We ran r2SCAN+rVV10 on C2H12F6N6Ti (space group C2/m) (+1.2% equibiaxial strain in (001)) and found that its strain-induced change in total energy is 0.663 meV per atom and its average in-plane normal stress (+ tensile, − compressive) is 0.924 GPa.

We ran Stillinger-Weber (force field) on Cd2Zn3Se5 (space group I-4m2) (+1.2% biaxial strain in the (001) plane) and found that its strain-induced change in total energy is 2.304 meV per atom and its average in-plane normal stress (+ tensile, − compressive) is 1.231 GPa.

We ran r2SCAN on In6GaBi (space group P4/mmm) (-3% equibiaxial strain in (100)) (remark: doubtful) and found that its strain-induced change in total energy is 1.557 meV per atom.

We ran MACE-MPA-0 (machine-learned potential) on Zn3V2O8 (zinc orthovanadate) (space group R-3m) (-2% equibiaxial strain in (0001)) and found that its strain-induced change in total energy is 5.241 meV per atom and its average in-plane normal stress (+ tensile, − compressive) is -3.621 GPa.

When a sheet of Hf3TiS8 (-3% biaxial strain in its plane) is calculated with r2SCAN, the strain-induced change in total energy is 23.19 meV per atom and the average in-plane stress σ2D (+ tensile, − compressive) is -3.530 N/m.

We ran PBEsol on In4BAs3Sb2 (space group R3m) (+1.5% equibiaxial strain in (11-20)) and found that its strain-induced change in total energy is 3.964 meV per atom and its average in-plane normal stress (+ tensile, − compressive) is 1.593 GPa.

When TaMo15 (space group Pm-3m) (+1.5% (001) biaxial strain, out-of-plane dimension fixed) is calculated with r2SCAN (remark: doubtful), the strain-induced change in total energy is 14.20 meV per atom.

We ran r2SCAN on Rb2Ag2HfTe4 (space group C2/m) (+1% biaxial strain in the (001) plane) and found that its strain-induced change in total energy is 1.266 meV per atom and its average in-plane normal stress (+ tensile, − compressive) is 0.641 GPa.

When La2Te2S (space group R-3m) (-1.5% biaxial strain in the (0001) plane) is calculated with MACE-MPA-0+D3(BJ) (machine-learned potential), the strain-induced change in total energy is 1.925 meV per atom and the average in-plane normal stress (+ tensile, − compressive) is -0.615 GPa.

When Lu3ScHfN4 (space group Cm) (applied [010]–[100] shear of +3%) is calculated with PET-OMat-S (machine-learned potential), the strain-induced change in total energy is 4.380 meV per atom and the tangential stress is 3.214 GPa.

When Cd2Hg4S3Se3 (space group P3m1) (+3.6% equibiaxial strain in (0001)) is calculated with PET-OMat-S (machine-learned potential), the strain-induced change in total energy is 17.68 meV per atom and the average in-plane normal stress (+ tensile, − compressive) is 2.631 GPa.

We ran r2SCAN+D3(BJ) on C4H9NO2Se (space group P-1) (+0.5% uniaxial strain parallel to [010]) and found that its strain-induced change in total energy is 0.057 meV per atom and its applied uniaxial stress (σ > 0 for tension) is 0.251 GPa.

When Hf2InN (space group R-3m) (-1% uniaxial strain parallel to [11-20]) is calculated with PET-OMat-S (machine-learned potential), the strain-induced change in total energy is 1.104 meV per atom and the applied uniaxial stress (σ > 0 for tension) is -2.064 GPa.

When defect chalcopyrite CdAl2Se4 (space group I-4) (+1.6% biaxial strain in the (001) plane) is calculated with PBEsol, the strain-induced change in total energy is 1.475 meV per atom and the average in-plane normal stress (+ tensile, − compressive) is 0.612 GPa.

We ran rigid-ion Morse (force field) on BaSrTi2O6 (BST50) (space group P4/mmm) (+1.6% equibiaxial strain in (001)) and found that its strain-induced change in total energy is 4.429 meV per atom and its average in-plane normal stress (+ tensile, − compressive) is 3.466 GPa.

We ran GFN1-xTB (tight binding) on Bi3SbSeTe5 (space group R3m) (+1% biaxial strain in the (0001) plane) and found that its strain-induced change in total energy is 1.157 meV per atom and its average in-plane normal stress (+ tensile, − compressive) is 0.619 GPa.

We ran r2SCAN on LiMgIr4Sn4 (space group Pmm2) (-1.5% equibiaxial strain in (001)) (remark: doubtful) and found that its strain-induced change in total energy is 4.623 meV per atom.

When fcc argon (-0.8% equibiaxial strain in (111)) is calculated with r2SCAN+D3(BJ), the strain-induced change in total energy is 0.119 meV per atom and the average in-plane normal stress (+ tensile, − compressive) is -0.066 GPa.

We ran PET-OMat-S (machine-learned potential) on HfFe2Pd9 (space group P4/mmm) (+2% equibiaxial strain in (110)) and found that its strain-induced change in total energy is 10.88 meV per atom and its average in-plane normal stress (+ tensile, − compressive) is 5.585 GPa.

When Sn2Ge2Si3 (space group R3m) (-1.6% equibiaxial strain in (0001)) is calculated with BEEF-vdW, the strain-induced change in total energy is 5.910 meV per atom and the average in-plane normal stress (+ tensile, − compressive) is -2.223 GPa.

When C2N4O4Te3 (space group C2/c) (+1% uniaxial strain parallel to [100]) is calculated with rVV10, the strain-induced change in total energy is 0.178 meV per atom and the applied uniaxial stress (σ > 0 for tension) is 0.307 GPa.

We ran PET-MAD-S 1.6 (machine-learned potential) on β-molybdenum monoboride (-0.8% uniaxial strain parallel to [010]) and found that its strain-induced change in total energy is 0.637 meV per atom and its applied uniaxial stress (σ > 0 for tension) is -2.578 GPa.

When RhCo6 (space group C2/m) (+1.5% (001) biaxial strain, out-of-plane dimension fixed) is calculated with PET-OMat-S (machine-learned potential), the strain-induced change in total energy is 6.680 meV per atom and the average in-plane normal stress (+ tensile, − compressive) is 6.121 GPa.

We ran r2SCAN on PbSnO3 (lead metastannate) (space group R-3) (+1.5% uniaxial strain parallel to [1-100]) and found that its strain-induced change in total energy is 1.461 meV per atom and its applied uniaxial stress (σ > 0 for tension) is 1.771 GPa.